Simulation summary

With PBE+U, we obtain for Ba1 Fe1 O3 Rb1 in Cmce, No. 64 a lattice constant a of 5.953 Å, a lattice constant b of 11.82 Å and a lattice constant c of 13.04 Å.